First-principles data

When Ir2Si (Fm-3m) is calculated with AM05, the density of states within about 0.2 eV of the Fermi level is 0.824 states/eV per atom, the mean Fermi velocity is 6.583 10⁵ m/s, the shear modulus (Hill average) is 75.86 GPa, the Young's modulus (Hill average) is 208.8 GPa, the Poisson's ratio (Hill average) is 0.376 and the longitudinal speed of sound in a polycrystal is 4.933 km/s.
We ran MS1 on AgPt (P4/nmm) and found that its theoretical band gap is 0.00 eV.
When AgIn3As2Se2 (P-4m2) is calculated with PET-OMAD-S (machine-learned potential) (remark: without LO-TO splitting), the highest zone-center phonon frequency is 219 cm⁻¹.
We ran HSE06 on YRuGe3 (I4mm) and found that its elastic constant C33 is 180.6 GPa, its elastic constant C44 is 43.54 GPa, its Poisson's ratio (Hill average) is 0.321, its longitudinal speed of sound in a polycrystal is 4.947 km/s, its transverse speed of sound in a polycrystal is 2.540 km/s and its elastic Debye temperature is 318.8 K.
When Ba2TaSnO6 (P4/mmm) is calculated with r2SCAN, the formation energy is -2.80 eV per atom.
When Ag2HgCl2Br2 (C2) is calculated with MVS, the theoretical band gap is 2.16 eV.
We ran MACE-MPA-0 (machine-learned potential) on Zr2CSb (P6_3/mmc) and found that its elastic constant C44 is 87.99 GPa, its Poisson's ratio (Hill average) is 0.304, its longitudinal speed of sound in a polycrystal is 5.840 km/s, its transverse speed of sound in a polycrystal is 3.102 km/s and its elastic Debye temperature is 395.1 K.
We ran LDA on Ba3SrTa2O9 (P-3m1) (remark: doubtful: it includes the strain energy of another functional's geometry) and found that its formation energy is -3.33 eV per atom.
We ran HSEsol on SnGe5 (Imm2) ((010) in-plane biaxial strain of +4.5%, no out-of-plane cell relaxation) and found that its energy relative to the unstrained cell is 47.92 meV/atom and its mean in-plane stress, positive in tension is 6.376 GPa.
When PdIn (R-3m) is calculated with AM05, the theoretical band gap is 0.00 eV. Experiment gives PdIn (B2, Pm-3m) a band gap of 0 eV (a metal, no gap).
We ran r2SCAN on Ti2AlN (P63/mmc) (+1% uniaxial strain along [1-100]) and found that its volume is 13.1 Å³ per atom.
We ran r2SCAN on Tl2HSCl (P4mm) and found that its hole mass (harmonic mean over directions) is 0.382 m_e.
When ScTiFe4 (F-43m) is calculated with r2SCAN (remark: doubtful), the density is 6.263 g/cm³, the mean distance to the nearest neighbour is 2.596 Å, the lattice constant a is 6.947 Å and the mean distance from the Sc site to its 16 nearest neighbours is 2.912 Å.
When Ba2Y2O5 (C2/m) is calculated with r2SCAN (remark: without LO-TO splitting), the highest zone-center phonon frequency is 511 cm⁻¹.
We ran PBEsol on Sr2Fe3O5 (Cmmm) (remark: doubtful) and found that its volume is 12.7 Å³ per atom.
When Nb2MoRu (Fm-3m) is calculated with PET-OMAD-S (machine-learned potential), the shear modulus (Hill average) is 93.79 GPa, the Young's modulus (Hill average) is 246.8 GPa, the elastic constant C11 is 394.0 GPa, the elastic constant C12 is 138.4 GPa, the elastic constant C44 is 76.11 GPa and the Poisson's ratio (Hill average) is 0.316.
We ran PBEsol on Na5Al2 (R-3m) and found that its elastic constant C33 is 45.20 GPa, its elastic constant C44 is 3.82 GPa, its Poisson's ratio (Hill average) is 0.308, its longitudinal speed of sound in a polycrystal is 4.227 km/s, its transverse speed of sound in a polycrystal is 2.226 km/s and its elastic Debye temperature is 248.8 K.
When BaCaRh2Ge2 (P4mm) is calculated with r2SCAN, the formation energy is -0.77 eV per atom.
We ran r2SCAN on SbGa3Se4TeS (Cm) and found that its formation energy is -0.48 eV per atom.
When NbV2Au3 (P4/mmm) is calculated with rVV10, the formation energy is 0.06 eV per atom.
We ran PBEsol on Ti3Al (trititanium aluminide) (I4/mmm) and found that its longitudinal speed of sound in a polycrystal is 6.922 km/s, its transverse speed of sound in a polycrystal is 3.942 km/s and its elastic Debye temperature is 516.3 K. As measured, Ti0.75Al0.25 (alloy, α2) has a Debye temperature of 495 K (calorimetric, low-temperature calorimetry).
When Co2GaGe (Fm-3m) is calculated with r2SCAN, the formation energy is -0.08 eV per atom.
We ran HSE06 on Ba3NF3 (Pm-3m) and found that its theoretical band gap is 1.55 eV.
We ran PBEsol on Ga3AlN4 (I-42m) (under uniaxial strain of -3% in the [001] direction) and found that its theoretical band gap is 2.29 eV. Experiment gives Al0.25Ga0.75N (alloy, amorphous) an optical gap of 4.1 eV (film, from transmission cutoff near 300 nm, UV-visible transmission).